Calculated properties

| crystal | symmetry | theory | remark | bulk modulus [GPa] |
|---|---|---|---|---|
| TiNiAl2 | Cmcm | PBEsol | - | 137 |
| GaTi4N2S | P-6m2, No. 187 | PBEsol | - | 180 |
| SnInO2 | R-3m, No. 166 | SevenNet-0 (machine-learned potential) | - | 102 |
| ZnCa4 | I4/mmm, No. 139 | HSE06 | - | 20 |
| IrCu3 | Pm-3m | SevenNet-0 (machine-learned potential) | - | 190 |
| Gd3GaO | Pm-3m | PBEsol | not the ground state | 87 |
| OsSb4 | C2221, No. 20 | PET-OMat-S (machine-learned potential) | - | 84 |
| Pd3PtW2 | Pmm2, No. 25 | PBEsol | - | 284 |
| Zn3Hg3Se3STe2 | Cm, No. 8 | PBEsol | - | 53 |
| CuAuRb2Te2 | P-6m2, No. 187 | MACE-MPA-0 (machine-learned potential) | - | 27 |
| ordered Cd0.25Hg0.5Zn0.25Te | P-4m2, No. 115 | Stillinger-Weber (force field) | - | 45 |
| Fe2Rh6Al3Ga | I4mm | PBEsol | - | 216 |
| ordered Hg0.25Zn0.75Te | Cm, No. 8 | PBEsol | - | 47 |
| Zr3NbCN3 | Pmm2, No. 25 | PET-OMat-S (machine-learned potential) | - | 244 |
| FeRu3Pt4 | I4/mmm | PBEsol | not the ground state | 292 |
| Zr2TiCu | P4/mmm | SevenNet-0 (machine-learned potential) | doubtful: it relaxed to a cell whose proportions differ from the given one's by over 8% | 114 |